DFT results

With TM, we obtain for W2CrMn3 in R-3m a density of states within about 0.2 eV of the Fermi energy of 1.191 states/eV per atom, a spin polarization near EF of -5.15 % and a highest spin moment of any atom of 0.466 μ_B.

Calculations on TiZrCN in P4mm, tetragonal with SCAN yield a density of states within about 0.2 eV of the Fermi energy of 0.243 states/eV per atom.

With rMS-RPBEl, we obtain for V₂Pt₃Zn in P4/mmm, tetragonal ((110) plane strained biaxially by -0.8%) a density of states within about 0.2 eV of the Fermi energy of 0.564 states/eV per atom.

With PBEsol, we obtain for Pb₂IrBiO₆ in R-3, rhombohedral a density of states within about 0.2 eV of the Fermi energy of 0.512 states/eV per atom, a G_Hill of 42.93 GPa, a Young's modulus E in the Hill approximation of 114.8 GPa, a Poisson's ratio (Hill) of 0.337, a longitudinal wave velocity of the polycrystalline aggregate of 4.066 km s⁻¹ and a speed of sound (shear waves, polycrystal) of 2.015 km s⁻¹.

Calculations on Pt2B in P63/mmc with HSE06 yield a density of states within about 0.2 eV of the Fermi energy of 0.482 states/eV per atom.

With TPSS, we obtain for Zr2PdCu in P4/mmm a density of states within about 0.2 eV of the Fermi energy of 1.118 states/eV per atom and an average electron speed at the Fermi level of 3.186 10⁵ m/s.

With HSEsol+SOC, we obtain for Nb3Mo3PbGe in R3 a density of states within about 0.2 eV of the Fermi energy of 0.337 states/eV per atom.

Calculations on Si₂Te in Cmcm, orthorhombic with mBEEF yield a density of states within about 0.2 eV of the Fermi energy of 0.048 states/eV per atom.